{"formula": "W2Nb3Si3C", "sg": "P4/mmm", "case": "(001) face", "xc": "r2SCAN+rVV10", "work function [eV]": 4.6}
{"formula": "MnLiS2", "sg": "C2/m", "case": "(101) face", "xc": "r2SCAN meta-GGA", "work function [eV]": 4.9}
{"formula": "Zn3Pt5", "sg": "Cmmm", "case": "(111) face", "xc": "r2SCAN meta-GGA", "work function [eV]": 4.9}
{"formula": "L21 AlZrNi2", "case": "(221) face, no spin", "xc": "r2SCAN meta-GGA", "work function [eV]": 3.6}
{"formula": "AlPt5Zr", "sg": "C2/m", "case": "(71-1) face", "xc": "r2SCAN meta-GGA", "work function [eV]": 5.1}
{"formula": "Pt3Ni2Mn", "sg": "Cmmm", "case": "(010) face", "xc": "r2SCAN meta-GGA", "work function [eV]": 5.0}
{"formula": "CoFe2", "sg": "I4/mmm", "case": "(001) face", "xc": "r2SCAN meta-GGA", "work function [eV]": 3.9}
{"formula": "Zn2Ni9W", "sg": "I4/mmm", "case": "(100) face", "xc": "r2SCAN meta-GGA", "work function [eV]": 4.7}